At the LAK with a full core hole on r2SCAN geometries level, an O atom (neighbours Ga at 1.84 Å (which has 4 O), In at 2.10 Å (4 O), In at 2.15 Å (6 O); 2.65 Å from the defect) at an O vacancy (charge 0; the missing O was bonded to 1 In, 1 Ga and 2 Zn; nearest metals Zn at 2.1 Å, Ga at 2.2 Å, In at 2.3 Å, Zn at 2.4 Å and Zn at 3.0 Å) in low-density a-InGaZnO<sub>4</sub> (ρ = 4.75 g/cm³) (convolved with a 1 eV broadening function, energies calibrated on the observed peak of ZnO) (remark: not checked against measurements; a learned potential made the glass) shows a cross section at the 1st of 3 maxima in the O K-edge NEXAFS spectrum of 0.97 Mb, a σ<sub>abs</sub> at O K-edge peak 2 of 3 of 1.06 Mb and a σ<sub>peak</sub> (O K-edge XAS, peak 3 of 3) of 0.53 Mb.